Calculated properties

With r2SCAN, we obtain for an O vacancy near the interface of orthorhombic Hf₀.₅Zr₀.₅O₂(100) on amorphous SiO₂ (1.8 Å into the orthorhombic Hf0.5Zr0.5O2 from interface 2, total charge +1, reaction: H in the O vacancy → the vacancy + H on a nearby anion) (remark: one path at one site in one model; an end point may not be fully relaxed; not checked against measurements) an Ea,rev of 0.88 eV.
Calculations on near-interfacial oxygen vacancy in the Al₂O₃/Ge(001) system (0.4 Å into the amorphous Al2O3 from interface 1, the upper (001) face of Ge against Al2O3, total charge +1, reaction: H in the O vacancy → the vacancy + H on a nearby anion) with r2SCAN (remark: one path at one site in one model; an end point may not be fully relaxed; may include a change elsewhere in the stack; the products have a lower arrangement; not checked against measurements) yield an Ea,rev of 1.27 eV and an energy of reaction (final minus initial state) of 0.81 eV.
With HSE06-D3(BJ)//r2SCAN+rVV10, we obtain for the etch step F(g) → F (on the site's own Si), with the surface's Ge-Si (the named bond) parted (the first reaction of F• near the Si-Ge dimer bond of (*Ge)2(*GeF)SiF) on 2×1-reconstructed Si₀.₅Ge₀.₅(100) surface, one F per dimer atom (reactant-state bonds at one Si centre: r(Si–F) = 1.59 Å, r(Si–Ge) = 2.38/2.39/2.46 Å, cell area = 1.22 nm²) (remark: this method missed its lab check on barriers; a barrierless path may exist; a lower path may exist; another bond may react more easily; its electronic state is in doubt; one random arrangement of the alloy; semilocal DFT tends to lower or remove radicals' barriers; the etchant has already bound at the start; the saddle covers only part of the step; the saddle may be that of another motion) a reverse reaction barrier of 2.10 eV.
Calculations on the etch step (*Si)SiBr3 + HF(g) + H2O(g) → *SiH + H2O(g) + SiBr3F(g) (HF breaking the last Si-Si back bond, with H2O as the proton's relay) on Si(111) whose top-layer Si atoms each carry one H (1.15 nm² surface cell) with ωB97M-V//r2SCAN+rVV10 with a CCSD(T) cluster correction (remark: r2SCAN+rVV10 missed its lab check on barriers; a higher saddle may lie on the way; the saddle covers only a later part of the step; the saddle covers only part of the step) yield a reverse barrier from the adsorbed products of 2.94 eV.